4H-SiC (space group P6₃mc), C monovacancy next to Si-site As, 4H polytype, charge 0, spin 1/2, on the hexagonal site of Si and the quasi-cubic site of C, about Cs symmetry, nucleus: C with 4 Si at 1.87 to 1.90 Å, 1.88 Å from the atom with the most spin, mean of 2 alike / DD-PBE0 on HSE06 geometries / isotropic HFCC for ¹³C 26.3 MHz / dipolar part of the ¹³C hyperfine interaction, (A∥ − A_iso)/2 3.48 MHz / atomic spin population (Voronoi partitioning) 0.040 electrons